Formula; Functional; Remark; Gibbs free energy change on adsorption (harmonic) at 200 °C and 10 Pa [eV]; Gibbs free energy change on adsorption (harmonic) at 300 °C and 10 Pa [eV]; Gibbs free energy change on adsorption (harmonic) at 400 °C and 10 Pa [eV]
Si(CH₃)₃(OC(CH₃)(CHC(CH₃)(O)))* on Ru(0001); r2SCAN+rVV10//rev-vdW-DF2; the same calculation in rev-vdW-DF2 missed its lab check on binding energies; -1.45; -1.10; -0.76